Calculated properties

Al1 Ga1 I4 [I41/a] / HSE06 / formation energy -0.64 eV/atom
Co1 Cr2 Cu1 Te6 [R3m] / r²SCAN+rVV10 / largest atomic moment 3.08 μB / magnetisation 0.27 T / size of the spin polarisation at Fermi level 20 % / lead of parallel spins over the best other order 7 meV per magnetic atom
C1 Th1 [P-62m] / r2SCAN / density 10.94 g/cm³ / energy above competing phases 334 meV/atom / cohesive energy 6.86 eV/atom / states at Fermi level 0.49 per eV per atom; vs observed: C1 Th1 (Fm-3m): cohesive energy 1435 kJ/mol (heats of formation); C1 Th1 (cubic, Fm-3m): density 10.6 g/cm³ (298 K)
Mg1 Se3 Zn2 [Cmc21], (110) facet / r2SCAN / surface energy 0.40 J/m2
HfRu5Cu2 [P1] / r2SCAN / density 12.12 g/cm³ / energy above competing phases 75 meV/atom / cohesive energy 5.85 eV/atom / states at Fermi level 0.58 per eV per atom
Mo8 N12 Ni3 [P312] / r2SCAN (remark: the magnetic order is undecided) / largest atomic moment 1.30 μB / magnetisation 0.05 T / size of the spin polarisation at Fermi level 29 % / lead of parallel spins over the best other order -15 meV per magnetic atom
C1 Sn5 [P-1] / r2SCAN / density 6.05 g/cm³ / energy above competing phases 384 meV/atom / cohesive energy 3.60 eV/atom / states at Fermi level 0.02 per eV per atom
Ba1 Ga2 Ge1 Te5 [Ima2] / r2SCAN / net magnetic moment 0.00 μB/atom
Nb2 O5 V1 [P21/c] / r²SCAN+U / density 5.81 g/cm³ / energy above competing phases 59 meV/atom
Ag1 As4 Ge2 Tl1 [I-4] / r²SCAN+rVV10 / shear modulus 28 GPa / Young's modulus 72 GPa
Ta6Ni7Sn7 [R3], (21-34) surface, no spin / r2SCAN / surface energy 1.89 J/m2
La2Co2S5 [P21/c] / r²SCAN+rVV10 / volume 20.3 Å³/atom
Cd1 Te2 Zn1 [P-4m2] / AFQMC on cohesion (against r²SCAN) / correction by AFQMC to the cohesive energy 0.02 eV per atom
C12H8N4S2 [P21/c] / HSE06+D3 / formation energy 0.15 eV/atom
W6B [C2/m] / r2SCAN / formation energy -0.08 eV/atom
LaYMgO4 [P21/c] / r2SCAN / formation energy -3.49 eV/atom